Simulation summary

formula; symmetry; theory; remark; result
Ti8Nb6Al; R-3; r²SCAN; -; "11 component of the elastic stiffness tensor in Voigt notation 183 GPa; 12 component of the elastic stiffness tensor in Voigt notation 105 GPa; 13 component of the elastic stiffness tensor in Voigt notation 98.7 GPa; 33 component of the elastic stiffness tensor in Voigt notation 154 GPa; 44 component of the elastic stiffness tensor in Voigt notation 33.4 GPa; 14 component of the elastic stiffness tensor in Voigt notation 1.2 GPa"
Co2AlGe; Fm-3m; r²SCAN; -; "11 component of the elastic stiffness tensor in Voigt notation 294 GPa; 12 component of the elastic stiffness tensor in Voigt notation 148 GPa; 44 component of the elastic stiffness tensor in Voigt notation 115 GPa"
CoMn2TiO6; R3; r2SCAN+U; -; 15 component of the elastic stiffness tensor in Voigt notation 2.7 GPa
ilmenite-type calcium tin oxide; -; r²SCAN; -; "11 component of the elastic stiffness tensor in Voigt notation 254 GPa; 12 component of the elastic stiffness tensor in Voigt notation 128 GPa; 13 component of the elastic stiffness tensor in Voigt notation 81.3 GPa; 33 component of the elastic stiffness tensor in Voigt notation 184 GPa; 44 component of the elastic stiffness tensor in Voigt notation 60.4 GPa; 14 component of the elastic stiffness tensor in Voigt notation 6.3 GPa"
vacancy-ordered double perovskite cesium hexabromotellurate; -; r2SCAN+rVV10; -; "11 component of the elastic stiffness tensor in Voigt notation 23.4 GPa; 12 component of the elastic stiffness tensor in Voigt notation 11.4 GPa; 44 component of the elastic stiffness tensor in Voigt notation 11.0 GPa"
Na3NbO4; C2/m; r²SCAN; -; "44 component of the elastic stiffness tensor in Voigt notation 38.2 GPa; 55 component of the elastic stiffness tensor in Voigt notation 41.0 GPa; 66 component of the elastic stiffness tensor in Voigt notation 58.7 GPa; 15 component of the elastic stiffness tensor in Voigt notation 12.2 GPa; 25 component of the elastic stiffness tensor in Voigt notation -8.4 GPa; 35 component of the elastic stiffness tensor in Voigt notation 2.9 GPa"
CaAgBiTe3; P21/m; r2SCAN+rVV10; -; 46 component of the elastic stiffness tensor in Voigt notation -0.1 GPa
Sr2O(SO4); C2/m; r²SCAN; elastically unstable; "44 component of the elastic stiffness tensor in Voigt notation -25.8 GPa; 55 component of the elastic stiffness tensor in Voigt notation 24.8 GPa; 66 component of the elastic stiffness tensor in Voigt notation 16.9 GPa; 15 component of the elastic stiffness tensor in Voigt notation 7.7 GPa; 25 component of the elastic stiffness tensor in Voigt notation -1.3 GPa; 35 component of the elastic stiffness tensor in Voigt notation -9.2 GPa"